{"compound": "PbSe", "system": "sheet, +1% biaxial strain in its plane", "method": "PBEsol", "IP [eV]": 4.52}
{"compound": "HfTiS2Se2", "system": "2D slab, uniaxial Δa/a_0 = +1%, with a the shortest lattice vector", "method": "HSE06", "IP [eV]": 6.05}
{"compound": "SnPtTe4", "system": "2D slab", "method": "HSEsol", "IP [eV]": 5.10}
{"compound": "GaSe", "system": "2D slab, uniaxial Δa/a_0 = +1%, with a the shortest lattice vector", "method": "HSE06@PBE", "IP [eV]": 6.26}
{"compound": "MoSeTe", "system": "2D slab", "method": "PBE", "IP [eV]": 4.96}
{"compound": "GeSb2Se4", "system": "2D slab", "method": "vdW-DF-cx", "remark": "doubtful", "IP [eV]": 4.90}
{"compound": "PbPTe3", "system": "sheet", "method": "LDA", "IP [eV]": 5.29}
{"compound": "BiSbSeTe2", "system": "2D slab, -1.5% in-plane biaxial strain", "method": "PBEsol", "remark": "doubtful", "IP [eV]": 5.06}